Computed values

compound; symmetry; case; method; remark; result
orthorhombic Pt2GeSi; Pmc21; -; PW91; -; density of states within about 0.2 eV of the Fermi level 0.233 states/eV per atom
orthorhombic VNb; Cmmm; +1.5% shear deformation between [100] and [001]; DFT (PBEsol); -; "density of states within about 0.2 eV of the Fermi level 1.501 states/eV per atom; mean Fermi velocity 4.203 10⁵ m/s; energy relative to the unstrained cell -0.154 meV/atom; shear stress -0.060 GPa"
rhombohedral InBNSb; R3m; uniaxially strained by -0.75% along [11-20]; DFT (PBEsol); -; "density of states within about 0.2 eV of the Fermi level 0.126 states/eV per atom; energy relative to the unstrained cell 0.434 meV/atom; uniaxial stress, positive in tension -1.116 GPa"
tetragonal SnTi2SrS6; P4/mmm; at p = 6 GPa; vdW-DF; -; density of states within about 0.2 eV of the Fermi level 0.282 states/eV per atom
hexagonal MoN; P63/mmc; uniaxially strained by +1.6% along [0001]; DFT-LDA; -; "density of states within about 0.2 eV of the Fermi level 0.389 states/eV per atom; energy relative to the unstrained cell 5.989 meV/atom; uniaxial stress, positive in tension 11.81 GPa"
hexagonal VZrS4; P-6m2; -; DFT-LDA; -; "density of states within about 0.2 eV of the Fermi level 0.478 states/eV per atom; spin polarisation near the Fermi level -41.37 %; largest spin moment on one atom 0.486 μB"
ScTaH2; Pmmm; -; DFT (PBE); -; density of states within about 0.2 eV of the Fermi level 0.381 states/eV per atom
hexagonal AlSc2P3; P-6m2; cell parameters taken from Sc2AlAs3; DFT-LDA; -; density of states within about 0.2 eV of the Fermi level 0.192 states/eV per atom
Fe2PtNi; C2/m; -; RPBE; -; "density of states within about 0.2 eV of the Fermi level 0.847 states/eV per atom; mean Fermi velocity 3.165 10⁵ m/s; spin polarisation near the Fermi level -60.58 %; largest spin moment on one atom 2.814 μB"
hexagonal MoHfN2; P-6m2; uniaxially strained by +0.8% along [1-100]; DFT-LDA; -; density of states within about 0.2 eV of the Fermi level 0.431 states/eV per atom
orthorhombic TiAlHf2C4; Pmmm; -; LAK; -; density of states within about 0.2 eV of the Fermi level 0.316 states/eV per atom
orthorhombic RhNb; Pmma; +1.5% shear deformation between [010] and [100]; DFT (PBE); -; "density of states within about 0.2 eV of the Fermi level 1.026 states/eV per atom; mean Fermi velocity 3.970 10⁵ m/s"
orthorhombic NbTaTiN3; Imm2; -; DFT-LDA; -; density of states within about 0.2 eV of the Fermi level 0.406 states/eV per atom
trigonal MoNbS3Se; P3m1; -; GFN1-xTB (tight binding); doubtful: it relaxed to a cell whose proportions differ from the given one's by over 8%; density of states within about 0.2 eV of the Fermi level 0.754 states/eV per atom
orthorhombic FeMnP2; Pmn21; +6.75% shear deformation between [001] and [100]; DFT (PBEsol); -; "density of states within about 0.2 eV of the Fermi level 0.629 states/eV per atom; spin polarisation near the Fermi level -49.74 %; largest spin moment on one atom 0.734 μB; energy relative to the unstrained cell 25.00 meV/atom; shear stress 10.60 GPa"
monoclinic Ti3NbSi3Ge; Pm; -; PW91; -; density of states within about 0.2 eV of the Fermi level 0.584 states/eV per atom
Nb2W3; Fmmm; +3% biaxial strain in the (001) plane, other dimensions held; DFT (PBEsol); -; "density of states within about 0.2 eV of the Fermi level 0.566 states/eV per atom; energy relative to the unstrained cell 48.26 meV/atom; mean in-plane stress, positive in tension 15.20 GPa"
B27-TiB; -; +6.75% shear deformation between [001] and [010]; revTPSS; -; density of states within about 0.2 eV of the Fermi level 0.499 states/eV per atom
BiNbSe4; P-6m2; -; r2SCAN meta-GGA; -; density of states within about 0.2 eV of the Fermi level 0.811 states/eV per atom
monoclinic MoWZr2N4; Cm; -; LAK; -; density of states within about 0.2 eV of the Fermi level 0.277 states/eV per atom
tetragonal SnNbBa2O6; P4/mmm; biaxial ε∥ = +1.5%, (001) plane; r2SCAN meta-GGA; -; density of states within about 0.2 eV of the Fermi level 0.107 states/eV per atom
orthorhombic Sn8PdPt; C222; uniaxially strained by +2% along [100]; WC; -; density of states within about 0.2 eV of the Fermi level 0.339 states/eV per atom
rhombohedral PtHgAs2; R3m; -; PW91; -; "density of states within about 0.2 eV of the Fermi level 0.544 states/eV per atom; mean Fermi velocity 5.968 10⁵ m/s"
rhombohedral Ca3SiGe5; R3; biaxial ε∥ = -2.4%, (0001) plane; r2SCAN meta-GGA; -; density of states within about 0.2 eV of the Fermi level 0.072 states/eV per atom
orthorhombic InAgCoCe2; Pmc21; biaxial ε∥ = +2%, (100) plane; DFT (PBE); -; "density of states within about 0.2 eV of the Fermi level 1.906 states/eV per atom; spin polarisation near the Fermi level 19.41 %; largest spin moment on one atom 0.215 μB; energy relative to the unstrained cell 4.109 meV/atom; mean in-plane stress, positive in tension 1.512 GPa"
orthorhombic PdTiSi2; Pmc21; biaxial ε∥ = +1.5%, (001) plane; DFT (PBEsol); doubtful: the average over energy may be far from the value at the Fermi level itself, and can even change the other way; density of states within about 0.2 eV of the Fermi level 0.418 states/eV per atom
Cr3Si-type PtTi3; -; uniaxially strained by -1.5% along [111]; rev-vdW-DF2; -; density of states within about 0.2 eV of the Fermi level 1.215 states/eV per atom
rhombohedral GaZn4HgOs2; R-3m; -; WC; -; density of states within about 0.2 eV of the Fermi level 0.419 states/eV per atom
cubic AgF; Fm-3m; cell parameters taken from NaF; DFT (PBE); doubtful; density of states within about 0.2 eV of the Fermi level 0.215 states/eV per atom
rhombohedral GaCuO2; R3m; uniaxially strained by +2.25% along [11-20]; DFT (PBEsol); -; "density of states within about 0.2 eV of the Fermi level 0.341 states/eV per atom; energy relative to the unstrained cell 1.342 meV/atom; uniaxial stress, positive in tension 1.790 GPa"
tetragonal In4Au; I4/mmm; cell parameters taken from CuIn4; DFT (PBE); -; density of states within about 0.2 eV of the Fermi level 0.398 states/eV per atom
tetragonal VRhCa2O6; P4/mmm; -; DFT (PBEsol); -; density of states within about 0.2 eV of the Fermi level 0.447 states/eV per atom